[r2SCAN on r2SCAN+rVV10 geometries] (111) surface of iridium with 25% of its fcc hollows occupied by oxygen in a 2×2 superstructure, reacted HfI4 (split into HfI3 (on Ir and O) and I (on Ir)), surface coverage 0.98 nm⁻² (remark: other products may be lower): work function Φ of the adsorbate/substrate system = 5.59 eV
[r2SCAN on r2SCAN+rVV10 geometries] Ru(0001) slab with an ordered (2×2) overlayer of O adatoms in threefold hcp positions (¼ monolayer), adsorbed product of the step SiMe3(NMe2) → SiMe3* + NMe2*, surface coverage 0.99 nm⁻² (remark: the product may have lower forms): work function Φ of the adsorbate/substrate system = 3.98 eV
[r2SCAN on r2SCAN+rVV10 geometries] bare Mo(110) slab, intact adsorbed ZrCp(NMe2)3, surface coverage 0.89 nm⁻²: work function Φ of the adsorbate/substrate system = 3.02 eV
[r2SCAN on r2SCAN+rVV10 geometries] clean RuAl(110) surface, reacted SOCl2 (split into OS (on Al and Ru) and 2 × Cl (on Al and Ru)), surface coverage 1.00 nm⁻² (remark: other products may be lower): work function Φ of the adsorbate/substrate system = 4.97 eV